DFT results

α-cristobalite SiO2(101) with a surface NH2 density of 4.9 nm⁻², reaction N-H* + SiMe3(NMe2) → N-SiMe3* + HNMe2 (SiMe3(NMe2) = (dimethylamino)trimethylsilane), A = 1.63 nm², P = 10 Pa / transition-state theory on optB88-vdW//r²SCAN+rVV10 (remark: not checked against measurements; the slab has a lower form; the surface is metastable, as it has a lower form) / Arrhenius activation energy of desorption of the gaseous product (250 °C): 0.39 eV / log10 of the rate constant of desorption of the gaseous product in s⁻¹ (250 °C): 12.3